Computed values

According to GGA-PBEsol, LaRu (space group P6₃/mmc) has a bulk modulus B of 93 GPa. At the HSE level, In₂O₈SnTe (space group Cmmm) shows an a-axis length of 6.642 Å, a b-axis length of 6.967 Å, a c lattice constant of 6.396 Å, a density ρ of 6.777 g cm⁻³, a mean distance to the closest neighbouring atom of 1.966 Å and a closest atom–atom distance of 1.909 Å. At the r²SCAN+rVV10 level, Nb substituting for Mo in D019 MoCo3 (space group P63/mmc) (1 in 6) shows a density of states N(E) averaged over approximately E_F ± 0.4 eV of 0.683 states/eV per atom, a spin polarization P close to the Fermi level of -2.12 %, a net spin magnetisation per cell of 10.45 μ_B and a largest atomic spin magnetic moment of 0.785 μ_B. According to DFT-LDA, a (112̄0)-oriented Co₄NiPd₂ surface (space group R3m) (6.4 Å film) has an electron work function of 4.65 eV. At the r²SCAN level, a neutral N interstitial in VHf2TaC4 (space group R-3m) (32-atom cell) shows a density of states N(E) averaged over approximately E_F ± 0.4 eV of 0.306 states/eV per atom. According to MACE-MPA-0 (machine-learned potential), a (010)-oriented AgBa₂Sr surface (space group Pnma) (16.6 Å film) has a surface energy γ of 0.24 J/m². At the HSE03 level, a (110)-oriented C₃HfTaV surface (space group I4mm) (8.8 Å film) shows a calculated band gap E_g of 0.00 eV. At the HISS level, Ga3Al2NP4 (space group Cm) shows a calculated band gap E_g of 2.13 eV. At the HSE06+D3 level, an ultrathin sheet of ordered YOBr₀.₅I₀.₅ (space group P4mm) (1 layer) (remark: doubtful) shows an electron affinity χ of 2.28 eV. At the WC level, a neutral Zn antisite on the Cu site (4-fold site) in Al₄Cu₃La₂Zn (space group P4̄m2) (30-atom cell, from the pure elements) (remark: doubtful: it includes the strain energy of another functional's geometry) shows a ΔE_f of -0.29 eV. At the HSE level, a substitutional C impurity at the O site (site 8 of 9) in Magnéli phase O₉Ti₅ (1 in 18) (remark: doubtful: the cell isn't fully relaxed) shows a density of states N(E) averaged over approximately E_F ± 0.4 eV of 0.006 states/eV per atom, a net spin magnetisation per cell of 2 μ_B and a largest atomic spin magnetic moment of 0.701 μ_B. According to HSE12s, a (001)-oriented AuBiTe surface (space group P2₁3) (3.4 Å film) has a calculated band gap E_g of 0.73 eV. At the GGA-PBEsol level, a neutral Sr-on-Pd antisite (site 1 of 4) in Sr2Pd3AsP2 (space group Immm) (32-atom cell) shows a density of states N(E) averaged over approximately E_F ± 0.4 eV of 0.341 states/eV per atom. According to HISS, GeHf₂SiTi (space group Pmc2₁) has a volume of 17.3 A^3/atom. According to GGA-PBEsol, AlAs₂Hf₅Zr (space group Amm2) has a bulk modulus B of 135 GPa. At the GGA-PBEsol level, a neutral missing Si atom (site 2 of 5) in CSi₅ (space group P3̄m1) (36-atom cell) shows a density of states N(E) averaged over approximately E_F ± 0.4 eV of 0.171 states/eV per atom. At the PET-OMAD-S (machine-learned potential) level, the (100) surface of CdHg2SSe2 (space group Cmc21) (19.2 Å film) shows a surface energy γ of 0.16 J/m². According to HSEsol, KNaS (space group Pnma) has a calculated largest E_g near the Fermi energy of 3.610 eV and a calculated E_gap (HOMO-LUMO) of 3.610 eV. According to HSE03, a (110)-oriented Se₄Ti₅ surface (space group I4/m) (20.3 Å film) has a density of states N(E) averaged over approximately E_F ± 0.2 eV of 0.536 states/eV per atom. According to MACE-MPA-0 (machine-learned potential), Ag₆NiZn (space group P4/mmm) has a bulk modulus B of 87 GPa. According to r²SCAN, a neutral Hf vacancy (14-fold site) in Hf6Zr2Mn (space group P-62m) (27-atom cell) has a density of states N(E) averaged over approximately E_F ± 0.4 eV of 1.116 states/eV per atom. At the r²SCAN level, a substitutional Ba impurity at the La site in LaO₆Sr₂Ta (space group P2₁/c) (1 in 4) shows a net spin magnetisation per cell of 1 μ_B and a largest atomic spin magnetic moment of 0.160 μ_B. According to r²SCAN, ordered Hf₀.₅Zr₁.₅CN (space group C2/m) has an a-axis length of 5.679 Å, a b-axis length of 3.280 Å, a c lattice constant of 10.86 Å, a density ρ of 8.409 g cm⁻³, a mean distance to the closest neighbouring atom of 2.297 Å and a mean bond length at the Zr site for 6-fold coordination of 2.315 Å. At the HISS level, HfTa₅W₆ (space group Immm) shows a calculated band gap E_g of 0.00 eV. According to GGA-PBEsol, Ag₆NiPt₃Y₆ (space group P6̄) has a formation energy from the elements of -0.64 eV atom⁻¹. At the r²SCAN level, a (100)-oriented ordered Sr₀.₈Ca₀.₂S surface (space group I4/mmm) (8.4 Å film) shows an electron affinity χ of 1.64 eV. At the PBEsol+SOC level, a (001)-oriented Au₂Ho surface (space group I4/mmm) (4.5 Å film) shows a largest atomic spin magnetic moment of 3.371 μ_B and a magnitude of the largest atomic orbital magnetic moment of 3.817 μ_B. According to GGA-PBEsol, a substitutional Te impurity at the Ga site in chalcopyrite AgGaSe₂ (25% Te) has a net spin magnetisation per cell of 0.914 μ_B and a largest atomic spin magnetic moment of 0.230 μ_B. At the GGA-PBEsol level, a (112̄0)-oriented C₂FSc₄ surface (space group R3̄m) (6.6 Å film) shows a density of states N(E) averaged over approximately E_F ± 0.2 eV of 0.670 states/eV per atom. According to DFT-LDA, a (110)-oriented InY₂Zn surface (space group Fm3̄m) (10.3 Å film) (remark: doubtful: it includes the strain energy of another functional's geometry) has a surface energy γ of 1.22 J/m². At the GGA-PBEsol level, a neutral Au interstitial in SrAu10Zn2 (space group P-1) (26-atom cell, from the pure elements) shows a ΔE_f of 1.46 eV. According to GGA-PBEsol, Al₃CuPt₄Sr₂ (space group P4̄m2) has a density of states N(E) averaged over approximately E_F ± 0.4 eV of 0.451 states/eV per atom.